{"compound": "silicon (100)-(2×1) surface whose dimers each carry one NH2 and one H, with NH2 always on the same side of the row", "system": "etch step (*Si)2(*SiH)Si(NH2) + H2O(g) + H2O(g) → (*Si)2Si(NH2)(OH) + *SiH2 + H2O(g) (H2O breaking the Si-Si dimer bond, with a second H2O as the proton's relay), 1.18 nm² supercell", "method": "RPBE//r2SCAN+rVV10", "remark": "r2SCAN+rVV10 missed its lab check on barriers; the saddle may be that of another motion", "barrier height ΔE‡ above the adsorbed pre-reaction complex [eV]": 1.96, "ETS (relative to separated reactants) [eV]": 1.60, "activation energy of the reverse reaction starting from the adsorbed products [eV]": 1.98}
{"compound": "3C-SiC", "space_group": "F-43m, No. 216", "system": "Al at the Si position next to Al at the Si position (Al_Si–Al_Si), 3C polytype, charge -1, spin 1/2, about C2v symmetry, nucleus: C with 3 Si at 1.85 to 1.87 Å and 1 Al at 2.01 Å, 3.13 Å from the atom with the most spin, mean of 2 alike", "method": "DFT-HSE06", "smallest-magnitude principal value of the ¹³C hyperfine tensor [MHz]": 7.56, "¹³C hyperfine principal value A2 (intermediate in magnitude) [MHz]": 7.61, "principal ¹³C hyperfine coupling constant of largest magnitude [MHz]": 44.2, "core-polarization contribution to the ¹³C isotropic hyperfine coupling constant [MHz]": -13.7}
{"compound": "Co/Rh(100), single adatom at a close-packed step", "method": "DFT-PBEsol", "nearest-neighbor Rh distance at the step foot [Å]": 2.41, "QTAIM charge at the foot of the step [e]": 0.32, "magnitude of the Hirshfeld spin moment at the step's foot [μ_B]": 2.06}
{"compound": "Ag(111) surface carrying 6.9 adsorbed nitrogen atoms per nm², with no termination before adsorption", "system": "removal of one surface atom as Ag(g), surface unit cell of 0.86 nm²", "method": "r2SCAN+rVV10", "remark": "not checked against measurements; a rebuilt layer, which a real surface needn't reach; an upper bound", "energy of removal at the most favourable site found, using surface ligands where any are needed [eV]": 4.02}
{"compound": "an extra H atom in amorphous Ta50C25N25", "system": "in one cell, at the highest saddle of the easiest endless path, with nearby atoms Ta 1.74, Ta 1.75, N 1.89, Ta 2.06 Å away", "method": "DFT-r2SCAN", "remark": "a learned potential made the glass", "imaginary vibrational frequency of H in the fixed host, lowest of three modes [cm⁻¹]": 775, "H vibrational frequency (host atoms fixed, middle of three modes) [cm⁻¹]": 1558, "hydrogen vibrational wavenumber in the fixed host (highest of three modes) [cm⁻¹]": 2293}
{"compound": "the reaction CHCC* → CHC* + C* on Hf/N-terminated HfN(100)", "method": "RPBE//rev-vdW-DF2", "remark": "not checked against measurements", "energy of reaction with all species adsorbed separately [eV]": 1.17}
{"compound": "alpha-SnO", "space_group": "P4/nmm, No. 129", "system": "H interstitial next to K at the Sn position (H_i–K_Sn), charge 0, C1 but nearly Cs symmetry, local vibrational mode: the highest of 3, mainly a stretch of O-H", "method": "DFT-r2SCAN", "remark": "the structure may be metastable in r2SCAN", "kinetic energy distribution (KED) fraction for the H atom in the defect": 0.94, "modal KE fraction (O neighbour, 0.98 Å from defect H)": 0.06, "angle between the c axis and the displacement of the defect H atom [degrees]": 41}
{"compound": "the reaction Ni(iPr-amd)2* → Ni(CH3CH(CH2)NC(CH3)NCH(CH3)CH3)(iPr-amd)* + H* on Al/Ni-terminated NiAl(110) precovered with 4.9 C2H5 per nm²", "system": "1.64 nm² cell, iPr-amd: N,N'-diisopropylacetamidinate", "method": "RPBE//rev-vdW-DF2", "remark": "the barrier may be too high, as the path starts above the reactants' lowest state; the reactant is unbound in this method, so this means little", "energy barrier for the surface reaction from the adsorbed initial state [eV]": 3.41}
{"compound": "adsorbate-free Cu(111)", "system": "C atom (bonded to 3 H and C) of intact adsorbed AlH3(NEtMe2), areal coverage of 1.14 per square nanometer", "method": "RPBE ΔSCF on r2SCAN+rVV10 geometries", "remark": "its lab check passed, but had no case like this; at best metastable, as a reacted form is lower; the hole is probably overscreened in this small cell; a charge-transfer final state, so the main line may lie higher", "EB(C 1s) (EF = 0, calibrated to one experimental line) [eV]": 285.99}
{"compound": "gaseous Mo(O)H2", "system": "name: dihydridooxomolybdenum", "method": "binary-encounter-Bethe (BEB) theory on G0W0 levels//ωB97X-D3(BJ)", "remark": "not checked against measurements", "total ionization cross section at an incident electron energy of 10 eV [Å²]": 0.0292, "total ionization cross section at an incident electron energy of 12 eV [Å²]": 0.385, "total ionization cross section at an incident electron energy of 15 eV [Å²]": 1.41, "total ionization cross section at an incident electron energy of 20 eV [Å²]": 3.26, "total ionization cross section at an incident electron energy of 30 eV [Å²]": 5.50, "total ionization cross section at an incident electron energy of 50 eV [Å²]": 7.16}
{"compound": "gas-phase ion-pair formation e⁻ + TeMe(NEt2) → TeMe⁻ + NEt2⁺ (rearranged) + e⁻", "method": "r2SCAN-D4//ωB97X-D3(BJ)", "remark": "not checked against measurements", "minimum energy thermochemically required for the reaction at 0 K [eV]": 5.08}
{"compound": "step from cyclo[C(CH2)CHCHCHCH]* and O* (initial state) to cyclo[C(CH)CHCHCHCH]* and OH* (final state) on the Ir(100) facet", "method": "rev-vdW-DF2", "breaking C-H bond distance at the TS [Å]": 1.56, "d(H–O) at the transition state for the incipient bond [Å]": 1.12, "imaginary frequency of the transition state (magnitude, rigid slab) [cm⁻¹]": 903, "Bader charge on the adsorbate in the transition state (net) [e]": -0.77, "ZPE difference between transition state and initial state [eV]": -0.16}
{"compound": "alpha-quartz SiO2", "system": "Na interstitial next to Mg at the Si position (Na_i–Mg_Si), charge 0, spin 1/2, about C1 symmetry, nucleus: Mg with 4 O at 1.82 to 1.97 Å, part of the defect, 1.97 Å from the atom with the most spin", "method": "DFT-HSE06", "remark": "the isotropic part lacks core polarization", "isotropic HFCC of magnesium-25 [MHz]": 3.78, "anisotropic ²⁵Mg hyperfine coupling constant b (A∥ = a + 2b) [MHz]": 0.15}
{"compound": "substitutional platinum on an ruthenium site in a-Ru37Ta37N26", "system": "arithmetic mean over sites", "method": "PBEsol on r2SCAN geometries", "remark": "not checked against measurements; a learned potential made the glass; only 2 sites gave a value", "substitution energy relative to bulk Pt and bulk Ru [eV]": -0.41}
{"compound": "Ga-Zn-O in the amorphous phase (Ga:Zn at. ratio 1:5)", "system": "O atom (bonded to 1 Ga and 2 Zn; 1.73 Å from the defect) at interstitial H (charge -1; as a hydroxyl; nearest metals Zn at 2.3 Å, Zn at 2.3 Å, Ga at 2.4 Å, Zn at 2.4 Å and Zn at 2.6 Å)", "method": "HSE06 on r2SCAN geometries", "remark": "such values missed their lab check; a learned potential made the glass; it may ionize in a larger cell; metals trap two of the electrons, and in HSE06 such forms are almost never as stable as charge +1", "¹⁷O quadrupolar coupling constant C_Q [MHz]": 4.29}
{"compound": "cubic Y2O3", "space_group": "Ia-3", "system": "Al on Y's site, on the Y site with 6 O neighbours at a mean 2.28 Å, net spin 2 μB at charge +2 and 1 μB at charge +1", "method": "DD-r2SCAN", "remark": "the host also self-traps holes; such values missed their lab check", "vertical photoluminescence energy for hole capture at charge +1 [eV]": 0.12, "vertical photoionisation energy for hole release from charge state +2 [eV]": 2.75}